Computed values

Within LDA, Cu24Al7Pb (Imm2) is found to have a shear modulus of 55 GPa and a Young's modulus of 148 GPa.
Cs2NaGaP2 (Ibam) was studied in r2SCAN, where its shear modulus equals 14 GPa and its Young's modulus equals 35 GPa.
Within r²SCAN+rVV10, K2PbTe2 (Cmc21) is found to have a shear modulus of 6 GPa and a Young's modulus of 15 GPa.
Within r2SCAN, Sc6Mg2O (Fm-3m) is found to have a shear modulus of 44 GPa and a Young's modulus of 107 GPa.